First-principles data

Q: What does DFT-r2SCAN give for a neutral missing Co atom in Co2FeCr (space group No. 123) (32-atom cell) (remark: doubtful: the run may have ended in a false, metastable or unconverged electronic or spin state)?
A: The density of states within about 0.4 eV of the Fermi level is 0.878 states/eV per atom, the spin polarisation near the Fermi level is -8.96 %, the net spin moment of the cell is 42.32 μB and the largest spin moment on one atom is 2.940 μB.

Q: What does TASK give for the (10-10) SnCdRb2Cl6 surface (space group No. 148) (4.4 Å film)?
A: The ionization energy is 6.7 eV.

Task: estimate the PBEsol+SOC result for CrWO4 (space group No. 65) (remark: not the ground state).
Answer: density of states within about 0.2 eV of the Fermi level 0.210 states/eV per atom, largest spin moment on one atom 2.811 μB and largest orbital moment on one atom, in size 0.050 μB

Q: What does r2SCAN+D3(BJ)-ATM give for Hf2N (space group Pnnm)?
A: The volume is 15 Å³ per atom.

Task: estimate the N12 result for Cd5STe4 (space group Cm) (remark: doubtful: it includes the strain energy of another functional's geometry).
Answer: formation energy -0.4 eV per atom

Task: estimate the DFT-PBEsol result for In4Au3Ag5Mg2Ca2 (space group No. 8).
Answer: density of states within about 0.4 eV of the Fermi level 0.332 states/eV per atom and energy of mixing from CaMgAu4In2 and CaMgAg4In2 in the R-3m structure -6.402 meV/atom

Task: estimate the PET-OMat-S (machine-learned potential) result for AuLaN (space group No. 129).
Answer: volume 19 Å³ per atom

Task: estimate the DFT (LDA) result for the (100) surface of HfNbAg (space group P4/nmm) (8.5 Å film).
Answer: density of states within about 0.2 eV of the Fermi level 0.867 states/eV per atom

Task: estimate the OFR2 result for V substituting for Ta in TaPdCu4 (space group F-43m) (1 in 4).
Answer: spin polarisation near the Fermi level 9.25 %, net spin moment of the cell 2.181 μB and largest spin moment on one atom 1.987 μB

Q: What does DFT-r2SCAN give for GaB4P5 (space group No. 160)?
A: The density of states within about 0.4 eV of the Fermi level is 0.071 states/eV per atom.

Task: estimate the DFT-r2SCAN result for the (001) surface of HfFe4Ge6 (space group I-42m) (13.0 Å film).
Answer: surface energy 2.0 J/m²

Q: What does rev-vdW-DF2 give for NbTaCl6Br2 (space group No. 5)?
A: The formation energy is -1.4 eV per atom.

Q: What does DFT-PBEsol give for a Re substitutional on Ge in stannite ZnCu2GeTe4 (1 in 5)?
A: The substitution energy is 2.7 eV.

Q: What does DSH give for Nb substituting for Cd in wurtzite CdSe (space group P63mc) (5.56% Nb)?
A: The net spin moment of the cell is 3 μB and the largest spin moment on one atom is 1.548 μB.

Task: estimate the DFT (LDA) result for a La substitutional on Sr in tetragonal MoCoSr2O6 (1 in 6) (remark: not the ground state).
Answer: density of states within about 0.4 eV of the Fermi level 0.337 states/eV per atom, spin polarisation near the Fermi level -72.34 %, net spin moment of the cell 8.018 μB and largest spin moment on one atom 2.447 μB

Q: What does r2SCAN+SOC give for TaHf2Se6 (space group No. 12)?
A: The calculated band gap is 0.0 eV.

Q: What does DFT (LDA) give for AuAgRh2Ba4N2 (space group No. 139)?
A: The formation energy is -0.7 eV per atom.

Task: estimate the DD-RSH-CAM result for neutral antisite Na on the Ag sublattice (site 2 of 2) in Ag2NaSbBr6 (space group No. 146) (30-atom cell).
Answer: calculated widest gap near the Fermi level 4.265 eV and calculated gap between filled and empty levels 4.265 eV

Q: What does HSEsol give for a film, in (100) orientation, of Al4Cu2Co (about 12 Å thick (on the ordered crystal's own axes), with Sn for the outermost Al)?
A: The work function is 4.2 eV.

Task: estimate the MACE-MPA-0 (machine-learned potential) result for Ni5Co2Fe5 (space group No. 12).
Answer: bulk modulus 174 GPa

Task: estimate the DFT (LDA) result for the (001) CuNi surface (space group No. 12) (15.4 Å film).
Answer: density of states within about 0.2 eV of the Fermi level 1.150 states/eV per atom, spin polarisation near the Fermi level -28.72 % and largest spin moment on one atom 0.230 μB

Q: What does DFT-HSE06 give for the (001) surface of Ba2SnTe3 (space group C2/c) (18.1 Å film)?
A: The electron affinity is 2.1 eV.

Q: What does DFT-PBEsol give for a Ga substitutional on Al in L21 AlCo2Nb (1 in 8)?
A: The substitution energy is 0.3 eV.

Q: What does MACE-MPA-0 (machine-learned potential) give for a neutral missing Si atom (site 2 of 3) in Ge5Si3 (space group No. 6) (32-atom cell, Ge-rich)?
A: The formation energy is 2.1 eV.